hydroxylated monoclinic HfO2(001), with 7.6 bridging OH per nm², C atom (in C11H24HfN3; bonded to H, 2 C and Hf; one of 5 alike) of reacted HfCp(NMe2)3 (turned into C11H24HfN3 (with H from the slab, on Hf and O)), coverage 0.95 per nm²; r2SCAN on r2SCAN+rVV10 geometries (remark: other products may be lower); ground-state Bader charge of C -0.17 e; final-state partial charge on C from Bader analysis, including the charge of the core hole -1.29 e; Bader electron gain ΔN of the adsorbate in response to core ionization (overestimates the transferred charge) 0.17; range (max − min) of C 1s shifts over like atoms in the initial-state approximation 0.12 eV
CH3–Si(111) with 100% coverage of the atop sites, surface C atom (bonded to 3 H, and to F of the adsorbate; 3.1 Å above the adsorbate-free surface's top heavy atom) beside reacted XeF2 (split into Xe (with no bond to the surface), CH3F (with CH3 from the slab, with no bond to the surface) and F (on Si)), areal coverage of 0.87 per square nanometer; r2SCAN on r2SCAN+rVV10 geometries (remark: other products may be lower; less sure, as electrons probably drifted into a level that the hole pulls down); final-state partial charge on C from Bader analysis, including the charge of the core hole -0.47 e
clean (100) facet of the cubic polymorph of TaN (distorted structure), C atom (bonded to H, O and 2 C; one of 4 alike) of intact adsorbed Ti(OiPr)4, areal coverage of 0.65 per square nanometer; r2SCAN on r2SCAN+rVV10 geometries (remark: the thin slab distorts; the surface is metastable, as it has a lower form; the hole is probably overscreened in this small cell); final-state partial charge on C from Bader analysis, including the charge of the core hole -0.56 e; Bader electron gain ΔN of the adsorbate in response to core ionization (overestimates the transferred charge) 0.55
4H-SiC in P6_3mc, titanium–phosphorus complex (Ti(Si)–P(Si)), 4H polytype, +1 charge state, Si site with 4 C neighbors at 1.88–1.89 Å; r2SCAN; Bader charge of one C atom 3.4 Å from the defect center (higher value of the 2 types at that distance) -2.50 e; Bader partial charge q on one silicon atom lying 3.5 Å from the defect center 2.74 e; average partial charge from Bader analysis of 3 silicon atoms 4.1 Å away from the defect center 2.73 e; Bader partial charge q on one silicon atom lying 4.6 Å from the defect center 2.74 e
bare TiN(100), C atom (bonded to 3 H and N; one of 4 alike) of intact adsorbed Hf(NEtMe)4, coverage 0.56 per nm²; r2SCAN on r2SCAN+rVV10 geometries (remark: the hole is probably overscreened in this small cell); final-state partial charge on C from Bader analysis, including the charge of the core hole -0.83 e; Bader electron gain ΔN of the adsorbate in response to core ionization (overestimates the transferred charge) 0.53
OH-terminated α-cristobalite SiO2(101) bearing 4.9 single Si–OH groups per square nanometer, C atom (in C12H21O5Ti; bonded to 3 H and C; C-C 1.51 Å; one of 4 alike) of the adsorbed product of the step O-Ti(C5Me5)(OMe)2* + O3 → O-Ti(OMe)2(C5Me5O3)* (earlier: Ti(C5Me5)(OMe)3 binds at O-H and loses OMe as MeOH), areal coverage of 0.61 per square nanometer; r2SCAN on r2SCAN+rVV10 geometries (remark: the product may have lower forms); ground-state Bader charge of C -0.03 e; final-state partial charge on C from Bader analysis, including the charge of the core hole -1.13 e; Bader electron gain ΔN of the adsorbate in response to core ionization (overestimates the transferred charge) 0.05; range (max − min) of C 1s shifts over like atoms in the initial-state approximation 0.49 eV
adsorbate-free Pt(111), C atom (in CH3In; bonded to 3 H and In) of reacted InMe3 (split into CH3In (on Pt) and 2 × CH3 (on Pt)), areal coverage of 0.94 per square nanometer; r2SCAN on r2SCAN+rVV10 geometries (remark: other products may be lower); ground-state Bader charge of C -0.36 e
hydroxylated monoclinic ZrO2(-111), with 4.5 bridging OH per nm², C atom (bonded to 3 H and N; one of 8 alike) of intact adsorbed Sn(NMe2)4, coverage 0.75 per nm²; r2SCAN on r2SCAN+rVV10 geometries (remark: a bond of the surface opens); ground-state Bader charge of C 0.30 e; final-state partial charge on C from Bader analysis, including the charge of the core hole -0.81 e; Bader electron gain ΔN of the adsorbate in response to core ionization (overestimates the transferred charge) 0.13; range (max − min) of C 1s shifts over like atoms in the initial-state approximation 0.59 eV